Calculated properties

## yttrium tin selenide Y<sub>5</sub>SnSe<sub>5</sub> (space group C2/m)
r²SCAN results
calculated E<sub>g</sub>: 0.00 eV

## gallium titanium oxide Ga<sub>2</sub>TiO<sub>5</sub> (space group Pnnm)
HSE results
calculated E<sub>g</sub>: 5.15 eV